Simulation summary

r2SCAN meta-GGA predicts that Na6Cd7S10 [Cm, #8] has a mean Bader charge (Na) of 0.86 e, a mean Bader charge (Cd) of 0.89 e and a mean Bader charge (S) of -1.14 e.